First-principles data

Compound & Space group & System & Functional & Result \\
\hline
La₄ZnAg₅ & Amm2, orthorhombic & - & HSE06 hybrid DFT & DOS within ~0.2 eV of EF 0.623 states/eV per atom \\
Hf₂CAs & P6₃/mmc, hexagonal & on the lattice of Hf2CSb & r2SCAN meta-GGA & DOS within ~0.2 eV of EF 0.571 states/eV per atom; Hill-averaged shear modulus GH 55.65 GPa; Hill-averaged Young's modulus 142.1 GPa; c11 180.2 GPa; c12 88.44 GPa; c13 72.21 GPa \\